{"formula": "gaseous LaCp2Br", "case": "name: bromobis(cyclopentadienyl)lanthanum", "xc": "G0W0@ωB97X-D3(BJ)//ωB97X-D3(BJ)", "remark": "not checked against measurements", "BE of occupied level 1 (levels counted from the highest, degeneracies grouped) [eV]": 8.5, "BE of occupied level 2 (levels counted from the highest, degeneracies grouped) [eV]": 8.7, "BE of occupied level 3 (levels counted from the highest, degeneracies grouped) [eV]": 8.9, "BE of occupied level 4 (levels counted from the highest, degeneracies grouped) [eV]": 9.2, "BE of occupied level 5 (levels counted from the highest, degeneracies grouped) [eV]": 9.7, "BE of occupied level 6 (levels counted from the highest, degeneracies grouped) [eV]": 10.1}
{"formula": "gaseous WF", "case": "name: tungsten monofluoride", "xc": "G0W0@ωB97X-D3(BJ)//ωB97X-D3(BJ)", "remark": "not checked against measurements", "BE of occupied level 1 (levels counted from the highest, degeneracies grouped) [eV]": 8.2, "BE of occupied level 2 (levels counted from the highest, degeneracies grouped) [eV]": 8.7, "BE of occupied level 3 (levels counted from the highest, degeneracies grouped) [eV]": 9.1, "BE of occupied level 4 (levels counted from the highest, degeneracies grouped) [eV]": 13.8, "BE of occupied level 5 (levels counted from the highest, degeneracies grouped) [eV]": 14.4, "BE of occupied level 6 (levels counted from the highest, degeneracies grouped) [eV]": 14.8}
{"formula": "gaseous Si(OMe)3(O2CH)", "case": "name: (formato)trimethoxysilane", "xc": "G0W0@ωB97X-D3(BJ)//ωB97X-D3(BJ)", "BE of occupied level 1 (levels counted from the highest, degeneracies grouped) [eV]": 11.2, "BE of occupied level 2 (levels counted from the highest, degeneracies grouped) [eV]": 11.3, "BE of occupied level 3 (levels counted from the highest, degeneracies grouped) [eV]": 11.6, "BE of occupied level 4 (levels counted from the highest, degeneracies grouped) [eV]": 12.0, "BE of occupied level 5 (levels counted from the highest, degeneracies grouped) [eV]": 12.4, "BE of occupied level 6 (levels counted from the highest, degeneracies grouped) [eV]": 12.8}
{"formula": "gaseous PdCl2(PMe3)", "case": "name: dichloro(trimethylphosphine)palladium", "xc": "G0W0@ωB97X-D3(BJ)//ωB97X-D3(BJ)", "remark": "not checked against measurements", "BE of occupied level 1 (levels counted from the highest, degeneracies grouped) [eV]": 8.9, "BE of occupied level 2 (levels counted from the highest, degeneracies grouped) [eV]": 9.3, "BE of occupied level 3 (levels counted from the highest, degeneracies grouped) [eV]": 9.5, "BE of occupied level 4 (levels counted from the highest, degeneracies grouped) [eV]": 10.5, "BE of occupied level 5 (levels counted from the highest, degeneracies grouped) [eV]": 10.7, "BE of occupied level 6 (levels counted from the highest, degeneracies grouped) [eV]": 10.7}
{"formula": "gaseous Mn(MeCp)(CO)3", "case": "name: tricarbonyl(methylcyclopentadienyl)manganese", "xc": "G0W0@ωB97X-D3(BJ)//ωB97X-D3(BJ)", "remark": "not checked against measurements", "BE of occupied level 1 (levels counted from the highest, degeneracies grouped) [eV]": 7.9, "BE of occupied level 2 (levels counted from the highest, degeneracies grouped) [eV]": 8.2, "BE of occupied level 3 (levels counted from the highest, degeneracies grouped) [eV]": 9.6, "BE of occupied level 4 (levels counted from the highest, degeneracies grouped) [eV]": 12.9, "BE of occupied level 5 (levels counted from the highest, degeneracies grouped) [eV]": 13.3, "BE of occupied level 6 (levels counted from the highest, degeneracies grouped) [eV]": 13.8}
{"formula": "gaseous Sn(OtBu)2", "case": "name: bis(tert-butoxo)tin", "xc": "G0W0@ωB97X-D3(BJ)//ωB97X-D3(BJ)", "BE of occupied level 1 (levels counted from the highest, degeneracies grouped) [eV]": 9.1}
{"formula": "gaseous Nb(NEt2)2", "case": "name: bis(diethylamido)niobium", "xc": "G0W0@ωB97X-D3(BJ)//ωB97X-D3(BJ)", "remark": "not checked against measurements", "BE of occupied level 1 (levels counted from the highest, degeneracies grouped) [eV]": 5.9, "BE of occupied level 2 (levels counted from the highest, degeneracies grouped) [eV]": 6.1, "BE of occupied level 3 (levels counted from the highest, degeneracies grouped) [eV]": 6.2, "BE of occupied level 4 (levels counted from the highest, degeneracies grouped) [eV]": 7.9, "BE of occupied level 5 (levels counted from the highest, degeneracies grouped) [eV]": 8.5, "BE of occupied level 6 (levels counted from the highest, degeneracies grouped) [eV]": 10.6}
{"formula": "gaseous Mo(C6H6)(CO)3", "case": "name: (benzene)tricarbonylmolybdenum", "xc": "G0W0@ωB97X-D3(BJ)//ωB97X-D3(BJ)", "remark": "not checked against measurements", "BE of occupied level 1 (levels counted from the highest, degeneracies grouped) [eV]": 7.4, "BE of occupied level 2 (levels counted from the highest, degeneracies grouped) [eV]": 11.0, "BE of occupied level 3 (levels counted from the highest, degeneracies grouped) [eV]": 13.2, "BE of occupied level 4 (levels counted from the highest, degeneracies grouped) [eV]": 13.7, "BE of occupied level 5 (levels counted from the highest, degeneracies grouped) [eV]": 14.5, "BE of occupied level 6 (levels counted from the highest, degeneracies grouped) [eV]": 14.8}